Simulation summary

crystal & space group & method & formation energy from the elements [eV/atom] \\
\hline
orthorhombic tantalum ditelluride & Pnma & r2SCAN+rVV10 & -0.41 \\
monoclinic TiCdSiO$_5$ & C2/c & DFT-r2SCAN & -2.72 \\
Hf3Zr3CoGa2 & P-62m & DFT-r2SCAN & -0.42 \\
La2MgAu3Zn4 & P-4m2 & DFT-r2SCAN & -0.56 \\